First-principles data

crystal & case & method & remark & result \\
\hline
[MnI(H₂O)₅]+ in water & octahedral coordination, spin sextet & B3LYP-D4/C-PCM with no outer waters & - & highest harmonic frequency 3833 cm-1 \\
HNMe2 adsorbed on bare β-Si3N4(10-10) & undissociated, 0.76 molecules/nm² & r2SCAN+rVV10 & a bond of the surface opens & substrate deformation energy E_def,sub 0.49 eV; distortion energy of the adsorbate, E_dist,ads 0.09 eV; interaction energy between the distorted adsorbate and distorted surface -3.39 eV; nonlocal dispersion contribution to the adsorption energy -0.27 eV \\
polar orthorhombic (Pca21) HfO2 with Ca on 6.25% of the cation sites and compensating vacancies on 3.12% of the O sites & clamped to the polar phase's (111) plane at -2% biaxial strain, in its own lowest orientation, one quasi-random Hf30Ca2O62 cell & HSE06 on r2SCAN+rVV10 geometries & not checked against measurements & theoretical energy gap (counting any defect levels) 5.2 eV \\
amorphous In-Ga-O with In:Ga = 3:1 & In atom (bonded to 5 O and 1 H; to 6 O without the defect; 2.36 Å from the defect) (the higher in shift of 2 such) at an O vacancy holding two H (charge +2; as one H on metal and a hydroxyl; the missing O was bonded to 2 In and 2 Ga; nearest metals Ga at 1.8 Å, In at 2.4 Å, Ga at 2.4 Å, In at 2.4 Å and Ga at 3.4 Å) & r²SCAN & not checked against measurements; a learned potential made the glass; without the cell's charged background, about 0.2 eV higher per unit of positive charge; with the core hole its sign may differ & initial-state In 1s binding energy relative to the average for indium in the defect-free film 0.23 eV; initial-state In 1s core-level binding energy shift relative to the same atom in the defect-free structure 0.31 eV \\
amorphous Ga-Zn-O with Ga:Zn = 1:2 & Zn atom (bonded to 4 O; 3.92 Å from the defect) at interstitial H (charge -1; as H on metal; nearest metals Zn at 1.6 Å, Zn at 1.7 Å, Zn at 2.9 Å, Zn at 3.1 Å and Ga at 3.2 Å) & r²SCAN & such values missed their lab check; a learned potential made the glass; usually not the lowest form at this charge & ⁶⁷Zn C_Q 19.3 MHz; electric field gradient asymmetry parameter 0.80 \\
α-Al₂O₃ & germanium–hafnium defect pair (Ge_Al–Hf_Al), charge +1, spin 1/2, about C3 symmetry, nucleus: Hf with 6 O at 2.03 to 2.06 Å, part of the defect, 2.78 Å from the atom with the most spin & DD-PBE0 on HSE06 geometries & this charge is never the stable one; the isotropic part lacks core polarization & ¹⁷⁷Hf isotropic hyperfine parameter a_iso -16.4 MHz; axial part (A∥ − A_iso)/2 of the ¹⁷⁷Hf hyperfine tensor 0.39 MHz \\
O vacancy near the interface of monoclinic-phase HfO₂(001) on an amorphous SiO₂ layer & 0.6 Å from interface 1 on the amorphous SiO₂ side & HSE & one site in one model; one charge is only metastable; this method missed its lab check & E_t − E_V (-1/-2, m-HfO₂) 5.95 eV \\
cubic Y₂O₃ & vanadium atom occupying an yttrium lattice site, Y site with O coordination number 6 and average bond distance 2.28 Å, supercell moment 1 μB for charge +3, 0 μB for charge +2 & HISS & - & mass-weighted atomic displacement between the relaxed +3 and +2 charge states 3.22 amu^½ Å; peak atomic displacement for the +3/+2 charge-state pair 0.23 Å \\